First-principles data

Sn2PrLi (Cmcm)
functional: r2SCAN meta-GGA
imaginary dielectric function ε_2 (interband only) at 0.5 eV: 52
imaginary dielectric function ε_2 (interband only) at 0.75 eV: 37
imaginary dielectric function ε_2 (interband only) at 1 eV: 32
imaginary dielectric function ε_2 (interband only) at 1.25 eV: 28
imaginary dielectric function ε_2 (interband only) at 1.5 eV: 24
imaginary dielectric function ε_2 (interband only) at 2 eV: 19

Pt2RhW (I-4m2)
functional: r2SCAN meta-GGA
imaginary dielectric function ε_2 (interband only) at 0.5 eV: 35
imaginary dielectric function ε_2 (interband only) at 0.75 eV: 47
imaginary dielectric function ε_2 (interband only) at 1 eV: 40
imaginary dielectric function ε_2 (interband only) at 1.25 eV: 31
imaginary dielectric function ε_2 (interband only) at 1.5 eV: 29
imaginary dielectric function ε_2 (interband only) at 2 eV: 37

ReMgSr2O6 (I4/m)
functional: r2SCAN meta-GGA
imaginary dielectric function ε_2 (interband only) at 3 eV: 0.53
imaginary dielectric function ε_2 (interband only) at 5 eV: 2.6

RhNiB (C2/m)
functional: r2SCAN meta-GGA
imaginary dielectric function ε_2 (interband only) at 0.5 eV: 75
imaginary dielectric function ε_2 (interband only) at 0.75 eV: 73
imaginary dielectric function ε_2 (interband only) at 1 eV: 54
imaginary dielectric function ε_2 (interband only) at 1.25 eV: 36
imaginary dielectric function ε_2 (interband only) at 1.5 eV: 24
imaginary dielectric function ε_2 (interband only) at 2 eV: 17

Al2NbTi (I-4m2)
functional: r2SCAN meta-GGA
imaginary dielectric function ε_2 (interband only) at 0.5 eV: 42
imaginary dielectric function ε_2 (interband only) at 0.75 eV: 31
imaginary dielectric function ε_2 (interband only) at 1 eV: 30
imaginary dielectric function ε_2 (interband only) at 1.25 eV: 27
imaginary dielectric function ε_2 (interband only) at 1.5 eV: 24
imaginary dielectric function ε_2 (interband only) at 2 eV: 19

RuMnCaO6 (P312)
functional: r2SCAN+U
imaginary dielectric function ε_2 (interband only) at 0.5 eV: 13
imaginary dielectric function ε_2 (interband only) at 0.75 eV: 5.2
imaginary dielectric function ε_2 (interband only) at 1 eV: 0.29
imaginary dielectric function ε_2 (interband only) at 1.25 eV: 0.03
imaginary dielectric function ε_2 (interband only) at 1.5 eV: 2.2
imaginary dielectric function ε_2 (interband only) at 2 eV: 6.4

SnPt3La2Ge4 (P-4m2)
functional: r2SCAN meta-GGA
imaginary dielectric function ε_2 (interband only) at 0.5 eV: 68
imaginary dielectric function ε_2 (interband only) at 0.75 eV: 31
imaginary dielectric function ε_2 (interband only) at 1 eV: 22
imaginary dielectric function ε_2 (interband only) at 1.25 eV: 22
imaginary dielectric function ε_2 (interband only) at 1.5 eV: 23
imaginary dielectric function ε_2 (interband only) at 2 eV: 20

Ga2PdMg2 (C2/m)
functional: r2SCAN meta-GGA
imaginary dielectric function ε_2 (interband only) at 3 eV: 12
imaginary dielectric function ε_2 (interband only) at 5 eV: 3.8

InIr2Mg2 (Immm)
functional: r2SCAN meta-GGA
imaginary dielectric function ε_2 (interband only) at 3 eV: 8.9
imaginary dielectric function ε_2 (interband only) at 5 eV: 9.9

SnAl4Ga3Ba2 (P-4m2)
functional: r2SCAN meta-GGA
imaginary dielectric function ε_2 (interband only) at 3 eV: 18
imaginary dielectric function ε_2 (interband only) at 5 eV: 5.0

Ir2Mg2Ge3 (C2/m)
functional: r2SCAN meta-GGA
imaginary dielectric function ε_2 (interband only) at 0.5 eV: 34
imaginary dielectric function ε_2 (interband only) at 0.75 eV: 28
imaginary dielectric function ε_2 (interband only) at 1 eV: 21
imaginary dielectric function ε_2 (interband only) at 1.25 eV: 20
imaginary dielectric function ε_2 (interband only) at 1.5 eV: 17
imaginary dielectric function ε_2 (interband only) at 2 eV: 14

Pt3AuZn2 (P4/mmm)
functional: r2SCAN meta-GGA
imaginary dielectric function ε_2 (interband only) at 0.5 eV: 32
imaginary dielectric function ε_2 (interband only) at 0.75 eV: 19
imaginary dielectric function ε_2 (interband only) at 1 eV: 17
imaginary dielectric function ε_2 (interband only) at 1.25 eV: 15
imaginary dielectric function ε_2 (interband only) at 1.5 eV: 14
imaginary dielectric function ε_2 (interband only) at 2 eV: 18

PdMgCa2 (P4/mmm)
functional: r2SCAN meta-GGA
imaginary dielectric function ε_2 (interband only) at 0.5 eV: 36
imaginary dielectric function ε_2 (interband only) at 0.75 eV: 31
imaginary dielectric function ε_2 (interband only) at 1 eV: 34
imaginary dielectric function ε_2 (interband only) at 1.25 eV: 17
imaginary dielectric function ε_2 (interband only) at 1.5 eV: 7.8
imaginary dielectric function ε_2 (interband only) at 2 eV: 4.9

Ir5RhHf6 (C2/m)
functional: r2SCAN meta-GGA
imaginary dielectric function ε_2 (interband only) at 0.5 eV: 47
imaginary dielectric function ε_2 (interband only) at 0.75 eV: 38
imaginary dielectric function ε_2 (interband only) at 1 eV: 28
imaginary dielectric function ε_2 (interband only) at 1.25 eV: 24
imaginary dielectric function ε_2 (interband only) at 1.5 eV: 24
imaginary dielectric function ε_2 (interband only) at 2 eV: 21

LaBa3S4 (Cmmm)
functional: r2SCAN+rVV10
imaginary dielectric function ε_2 (interband only) at 3 eV: 0.08
imaginary dielectric function ε_2 (interband only) at 5 eV: 4.3

Pt9Ti2Sb (P4/mmm)
functional: r2SCAN meta-GGA
imaginary dielectric function ε_2 (interband only) at 3 eV: 28
imaginary dielectric function ε_2 (interband only) at 5 eV: 7.8

Ag5CuSe4 (Immm)
functional: r2SCAN meta-GGA
imaginary dielectric function ε_2 (interband only) at 0.5 eV: 12
imaginary dielectric function ε_2 (interband only) at 0.75 eV: 9.3
imaginary dielectric function ε_2 (interband only) at 1 eV: 8.8
imaginary dielectric function ε_2 (interband only) at 1.25 eV: 5.4
imaginary dielectric function ε_2 (interband only) at 1.5 eV: 2.6
imaginary dielectric function ε_2 (interband only) at 2 eV: 3.5

Sc6Rh2Al (Immm)
functional: r2SCAN meta-GGA
imaginary dielectric function ε_2 (interband only) at 3 eV: 11
imaginary dielectric function ε_2 (interband only) at 5 eV: 7.5

Ga7NiCa2 (P-4m2)
functional: r2SCAN meta-GGA
imaginary dielectric function ε_2 (interband only) at 0.5 eV: 43
imaginary dielectric function ε_2 (interband only) at 0.75 eV: 32
imaginary dielectric function ε_2 (interband only) at 1 eV: 24
imaginary dielectric function ε_2 (interband only) at 1.25 eV: 20
imaginary dielectric function ε_2 (interband only) at 1.5 eV: 17
imaginary dielectric function ε_2 (interband only) at 2 eV: 28

Zn2Mg3La (C2/m)
functional: r2SCAN meta-GGA
imaginary dielectric function ε_2 (interband only) at 3 eV: 11
imaginary dielectric function ε_2 (interband only) at 5 eV: 3.8

Ti4GeSbN2 (P-6m2)
functional: r2SCAN meta-GGA
imaginary dielectric function ε_2 (interband only) at 0.5 eV: 38
imaginary dielectric function ε_2 (interband only) at 0.75 eV: 44
imaginary dielectric function ε_2 (interband only) at 1 eV: 45
imaginary dielectric function ε_2 (interband only) at 1.25 eV: 27
imaginary dielectric function ε_2 (interband only) at 1.5 eV: 22
imaginary dielectric function ε_2 (interband only) at 2 eV: 19

Cu10MgLa (Pmmm)
functional: r2SCAN meta-GGA
imaginary dielectric function ε_2 (interband only) at 3 eV: 10
imaginary dielectric function ε_2 (interband only) at 5 eV: 5.4

Pd3Rh2Fe4 (P-3m1)
functional: r2SCAN meta-GGA
imaginary dielectric function ε_2 (interband only) at 3 eV: 18
imaginary dielectric function ε_2 (interband only) at 5 eV: 6.3

Zn3AgSc4 (P4/mmm)
functional: r2SCAN meta-GGA
imaginary dielectric function ε_2 (interband only) at 0.5 eV: 38
imaginary dielectric function ε_2 (interband only) at 0.75 eV: 21
imaginary dielectric function ε_2 (interband only) at 1 eV: 14
imaginary dielectric function ε_2 (interband only) at 1.25 eV: 16
imaginary dielectric function ε_2 (interband only) at 1.5 eV: 17
imaginary dielectric function ε_2 (interband only) at 2 eV: 13

NaZr2AsTe2 (R-3m)
functional: r2SCAN+rVV10
imaginary dielectric function ε_2 (interband only) at 0.5 eV: 24
imaginary dielectric function ε_2 (interband only) at 0.75 eV: 5.5
imaginary dielectric function ε_2 (interband only) at 1 eV: 1.9
imaginary dielectric function ε_2 (interband only) at 1.25 eV: 1.4
imaginary dielectric function ε_2 (interband only) at 1.5 eV: 4.2
imaginary dielectric function ε_2 (interband only) at 2 eV: 9.2

PdCu2AsSe4 (I-4)
functional: r2SCAN meta-GGA
imaginary dielectric function ε_2 (interband only) at 0.5 eV: 36
imaginary dielectric function ε_2 (interband only) at 0.75 eV: 22
imaginary dielectric function ε_2 (interband only) at 1 eV: 19
imaginary dielectric function ε_2 (interband only) at 1.25 eV: 13
imaginary dielectric function ε_2 (interband only) at 1.5 eV: 8.2
imaginary dielectric function ε_2 (interband only) at 2 eV: 7.5

Ni4PdAl5 (P4/mmm)
functional: r2SCAN meta-GGA
imaginary dielectric function ε_2 (interband only) at 3 eV: 12
imaginary dielectric function ε_2 (interband only) at 5 eV: 8.8

Al2Nb3C (P4_132)
functional: r2SCAN meta-GGA
imaginary dielectric function ε_2 (interband only) at 0.5 eV: 92
imaginary dielectric function ε_2 (interband only) at 0.75 eV: 30
imaginary dielectric function ε_2 (interband only) at 1 eV: 28
imaginary dielectric function ε_2 (interband only) at 1.25 eV: 29
imaginary dielectric function ε_2 (interband only) at 1.5 eV: 33
imaginary dielectric function ε_2 (interband only) at 2 eV: 25

AuPt3Ca2Si4 (P-4m2)
functional: r2SCAN meta-GGA
imaginary dielectric function ε_2 (interband only) at 3 eV: 7.4
imaginary dielectric function ε_2 (interband only) at 5 eV: 6.6

WTaTe4 (Pmn2_1)
functional: r2SCAN+rVV10
imaginary dielectric function ε_2 (interband only) at 0.5 eV: 17
imaginary dielectric function ε_2 (interband only) at 0.75 eV: 19
imaginary dielectric function ε_2 (interband only) at 1 eV: 19
imaginary dielectric function ε_2 (interband only) at 1.25 eV: 13
imaginary dielectric function ε_2 (interband only) at 1.5 eV: 8.8
imaginary dielectric function ε_2 (interband only) at 2 eV: 9.9

Sc6GeSb2Te3 (C2/m)
functional: r2SCAN meta-GGA
imaginary dielectric function ε_2 (interband only) at 0.5 eV: 5.0
imaginary dielectric function ε_2 (interband only) at 0.75 eV: 3.0
imaginary dielectric function ε_2 (interband only) at 1 eV: 5.2
imaginary dielectric function ε_2 (interband only) at 1.25 eV: 8.3
imaginary dielectric function ε_2 (interband only) at 1.5 eV: 9.7
imaginary dielectric function ε_2 (interband only) at 2 eV: 12

La2NiIr3Sb4 (P-4m2)
functional: r2SCAN meta-GGA
imaginary dielectric function ε_2 (interband only) at 3 eV: 11
imaginary dielectric function ε_2 (interband only) at 5 eV: 8.4